Simulation summary

β-silicon nitride (#176), $\mathrm{Sb_{N}}$, N site, CN = 3 (Si), d$_{avg}$ = 1.74 Å, M = 1 μB (q = -1), 0 μB (q = -2), metastable at q = -2
functional: DD-r²SCAN
remark: it has rearranged away from the named sites; one charge is never the lowest (negative U); such values missed their lab check
E$_{rel}$ (q = -1, from the q = -2 geometry): 1.70 eV
electron–phonon coupling strength (Huang–Rhys factor) in charge state -1, from the geometry of charge state -2: 30
effective phonon energy at charge -1, -1/-2 configuration coordinate: 53 meV
E$_{rel}$ (q = -2, from the q = -1 geometry): 1.49 eV
electron–phonon coupling strength (Huang–Rhys factor) in charge state -2, from the geometry of charge state -1: 23
effective phonon energy at charge -2, -1/-2 configuration coordinate: 61 meV